First-principles data

compound  symmetry  case  method  remark  ionization potential [eV]
H₃OBr  -  neutral vacancy on the bromine sublattice (V_Br) in a sheet, periodic cell with 35 atoms  DFT-HSE06  doubtful  4.44
Li2PbGeSe4  I-42m  (100) surface, 3.4 Å film  optPBE-vdW  -  5.84
orthorhombic MgCaGe  Pnma  (100) face, t_film = 18.5 Å  optB86b-vdW  -  2.35
orthorhombic AgScSe₂  P2₁2₁2₁  (010) face, t_film = 9.8 Å  DFT-r2SCAN  -  5.98
tetragonal TaNiO₄  I4₁md  (110) face, t_film = 9.3 Å  DFT-PBEsol  -  7.13
triclinic Bi₂BaF₁₂  P1̄  2D form, thickness of 2 layers  r2SCAN+D3(BJ)  -  11.09
hexagonal LuRbO₂  P6₃/mmc  (112̄0) face, t_film = 8.5 Å  DFT-HSE06  -  3.56
tetragonal Ga₂BAs₃  I4̄m2  (100) face, t_film = 3.8 Å  DFT-HSE06  -  5.32
KAuTe2  P4/mbm  (100) surface, 12.1 Å film  SCAN+rVV10  -  5.31
monoclinic ordered Ge₀.₄Si₀.₆  C2/c  (001) face, slab thickness 6.2 Å, H-passivated  DFT-PBEsol  -  5.11
Ag2GeSTe2  Cmc21  (010) surface, 10.9 Å film  DFT-PBEsol  -  5.05
orthorhombic ordered CdS₀.₄Te₀.₆  Imm2  (100) face, t_film = 4.4 Å  DFT-r2SCAN  -  5.88
tetragonal BiBaS₂F  P4/nmm  (100) face, t_film = 4.2 Å  HISS+SOC  -  6.75
KNa4I5  Immm  (100) surface, 4.6 Å film  DFT-r2SCAN  -  5.97
SnCaSr  -  (110)-oriented slab, ~11 Å thick  DFT-r2SCAN  -  3.33
rhombohedral InCdSbS  R3m  (112̄0) face, t_film = 11.0 Å  HSEsol  -  5.31
tetragonal Sn₃CdSe₄  P4/mmm  (110) face, t_film = 8.8 Å  DFT-HSE06  -  4.11
monoclinic ordered PtS₁.₅Se₀.₅  C2/m  2D form, 1 layer thick  r2SCAN+D3(BJ)  -  6.34
monoclinic SnCdAsSb  Cc  (010) face, t_film = 4.5 Å  DFT-PBEsol  -  5.05
InGaAsSb  P2221  (110) surface, 17.3 Å film  HSE12+SOC  -  4.97
orthorhombic Al₂GaAs₃  Cmc2₁  (100) face, t_film = 12.0 Å  DFT-PBEsol  -  5.30
orthorhombic GeSSe  Pmm2  2D form, 1 layer thick  MS1  doubtful  4.74
rhombohedral Zn₃Mg₂S₄Te  R3m  (112̄0) face, t_film = 7.9 Å  r2SCAN+rVV10  -  5.93
monoclinic Cd₂OS  Cm  (010) face, t_film = 9.7 Å  HISS  -  6.75
alpha-PbO2-type magnesium fluoride  -  (010) face, t_film = 8.3 Å  sX-LDA  -  10.97
rhombohedral AlCoLa₂O₆  R3̄  (112̄0) face, t_film = 10.7 Å  DFT-HSE06  -  6.84
orthorhombic AgAuK₂O₄  Amm2  (010) face, t_film = 10.7 Å  DFT-r2SCAN  -  4.12
Ag2ClBr  I-42d  (110) surface, 4.2 Å film  HSEsol  -  7.00
tetragonal AlIn₂PSb₂  I4̄m2  (100) face, t_film = 6.6 Å  DFT (LDA)  -  4.90
monoclinic AlGa₂AsTe₃  Cm  (010) face, t_film = 8.2 Å  HSE03  -  5.66
monoclinic HgCd₄S₄Te  Cm  (010) face, t_film = 4.2 Å  DFT-PBEsol  -  5.70
rhombohedral AlCdSbS  R3m  (112̄0) face, t_film = 10.6 Å  HISS  -  5.77